Simulation summary

Crystal & Symmetry & Method & Result \\
\hline
PbB$_{2}$O$_{4}$ & #60 & DFT (r2SCAN) & shear modulus 27 GPa; Young's modulus 70 GPa \\
Sb$_{32}$O$_{47}$Te & #1 & r2SCANh & calculated band gap 3.0 eV \\